First-principles data

CsCl-type RuAl(110) / Si-terminated fluorite CoSi2(111) junction, listed from the bottom up, strained by up to 2.1%, each crystal's close-packed rows turned from the last one's by 9° | PBEsol + Landauer transport (remark: the same calculation in r2SCAN missed its lab check on sharp joins of pure metals; an idealized interface) | specific resistance 1.70 fΩ m² | average electron backscattering probability at the interface for incidence from the lower RuAl 72.7 % | average reflection probability of electrons arriving from the overlying CoSi2 54.6 % | Landauer–Büttiker conductance per unit area 0.3744 ×10¹⁵ S/m²
Σ3 (55-1)/(117)[1-10] asymmetric tilt grain boundary in rock-salt TaC | LAK + Landauer transport (remark: the same calculation in r2SCAN missed its lab check on pure metals' clean boundaries; a lower structure may exist) | specific resistance 1.73 fΩ m² | mean electron reflectance with the (55-1) grain as the incident side 66.1 % | mean electron reflectance with the (117) grain as the incident side 62.5 % | Landauer–Büttiker conductance per unit area 0.3715 ×10¹⁵ S/m²
IrAl (CsCl prototype) with Ir-for-Al substitution at the asymmetric (3 -4 0)/(2 -11 10) CSL boundary (Σ75, 52.2°), lowest-energy of the configurations sampled, 2.98 antisite atoms nm⁻² | r2SCAN + Landauer transport (remark: this method missed its lab check on pure metals' clean boundaries; may not be converged) | specific resistance 8.51 fΩ m² | mean electron reflectance with the (3 -4 0) grain as the incident side 72.3 % | mean electron reflectance with the (2 -11 10) grain as the incident side 72.6 % | Landauer–Büttiker conductance per unit area 0.08515 ×10¹⁵ S/m²
the (10-18)[1-210] symmetric tilt grain boundary in hcp Ru | r2SCAN + Landauer transport (remark: this method missed its lab check) | specific resistance 0.689 fΩ m² | average electron reflection coefficient 54.2 % | Landauer–Büttiker conductance per unit area 0.7869 ×10¹⁵ S/m²
the Σ51 (117)[1-10] symmetric tilt grain boundary in CsCl-type NiAl | r2SCAN + Landauer transport (remark: this method missed its lab check on pure metals' clean boundaries) | specific resistance 0.492 fΩ m² | average electron reflection coefficient 32.7 % | Landauer–Büttiker conductance per unit area 0.6644 ×10¹⁵ S/m²
NiSi (012) twin boundary (MnP type) | PBEsol + Landauer transport (remark: the same calculation in r2SCAN missed its lab check on pure metals' clean boundaries) | specific resistance 1.66 fΩ m² | average electron reflection coefficient 47.2 % | Landauer–Büttiker conductance per unit area 0.2847 ×10¹⁵ S/m²
fcc Rh(111)/bcc W(110)/fcc Rh(111) trilayer with a spacer 2 atomic planes thick, layers given from bottom to top, coincidence supercell of 6:5:6 surface cells, strain ≤ 2.6%, close-packed directions rotated by 19° then 19° from one crystal to the next, both leads in the same orientation | PBEsol + Landauer transport (remark: the same calculation in r2SCAN missed its lab check on sharp joins of pure metals; an idealized interface) | specific resistance 1.27 fΩ m² | average electron reflection coefficient 73.8 % | Landauer–Büttiker conductance per unit area 0.5817 ×10¹⁵ S/m²
Li-rich antiphase boundary on (1 0 1) with displacement vector 1/2[1 -1 0] in L12 Al3Li | r2SCAN + Landauer transport (remark: this method missed its lab check on pure metals' clean boundaries) | specific resistance 0.431 fΩ m² | average electron reflection coefficient 28.5 % | Landauer–Büttiker conductance per unit area 0.6611 ×10¹⁵ S/m²
Σ31 (651)[-111] symmetric tilt grain boundary in fcc Al | LAK + Landauer transport (remark: the same calculation in r2SCAN missed its lab check) | specific resistance 0.332 fΩ m² | average electron reflection coefficient 30.8 % | Landauer–Büttiker conductance per unit area 0.9291 ×10¹⁵ S/m²
Σ3 (22-1)//(001) asymmetric tilt boundary about [1-10] in body-centered cubic tungsten | r2SCAN + Landauer transport (remark: this method missed its lab check; may not be converged) | specific resistance 1.63 fΩ m² | mean electron reflectance with the (22-1) grain as the incident side 57.1 % | mean electron reflectance with the (001) grain as the incident side 59.5 % | Landauer–Büttiker conductance per unit area 0.3576 ×10¹⁵ S/m²
the asymmetric 71° grain boundary (0 0 1)/(-2 0 1) in δ-Ni2Si | PBEsol + Landauer transport (remark: the same calculation in r2SCAN missed its lab check on pure metals' clean boundaries; may not be converged) | specific resistance 1.62 fΩ m² | mean electron reflectance with the (0 0 1) grain as the incident side 48.1 % | mean electron reflectance with the (-2 0 1) grain as the incident side 53.6 % | Landauer–Büttiker conductance per unit area 0.3134 ×10¹⁵ S/m²
W/WO2/W sandwich with bcc (110) leads and ~7 Å of melt-quenched WO2, mean over 3 small models, layers listed bottom up, close-packed rows aligned | r2SCAN + Landauer transport (remark: this method missed its lab check on sharp joins of pure metals; a learned potential made the glass; the film has reacted with the leads) | specific resistance 18.4 fΩ m²